Simulation summary

formula & symmetry & theory & bulk modulus B_0 [GPa] \\
\hline
rhombohedral Sr₄SnSe₅ & R3̄m & PET-MAD-S 1.6 (machine-learned potential) & 46 \\
trigonal Sc₂InAlN₄ & P3m1 & PET-OMAD-S (machine-learned potential) & 145 \\
tetragonal SrAl₂Se₄ & I422 & DFT (PBEsol) & 35 \\
rhombohedral Ba₂CaSi₆ & R3̄ & DFT (PBEsol) & 59 \\
trigonal BaZrAs₂O₈ & P3̄ & DFT (PBEsol) & 29 \\
monoclinic Nb₄AsP₃ & C2 & PET-OMat-S (machine-learned potential) & 178 \\
orthorhombic InAl₂GaP₂Bi₂ & Amm2 & DFT (PBEsol) & 55 \\
tetragonal BaAuAgGe₂ & I4̄m2 & DFT (PBEsol) & 73 \\
ZrNbAl2Ga2 & Imm2 & DFT (PBEsol) & 136 \\
Ag3CuAl2 & P3m1 & PET-OMAD-S (machine-learned potential) & 108 \\
MgMoPt6 & P4/mmm & DFT (PBEsol) & 247 \\
cubic perovskite BaSiO₃ & Pm3̄m & optPBE-vdW & 179 \\
tetragonal Hf₃Zr₃Rh₄Cu₂ & I4/mmm & PET-MAD-S 1.6 (machine-learned potential) & 136 \\
orthorhombic Sc₄GaN₅ & Immm & PET-OMAD-S (machine-learned potential) & 196 \\
monoclinic Cu₂CdSiS₂Te₂ & C2 & MACE-MPA-0 (machine-learned potential) & 52 \\
V3W5 & Im-3m & PET-MAD-S 1.6 (machine-learned potential) & 214 \\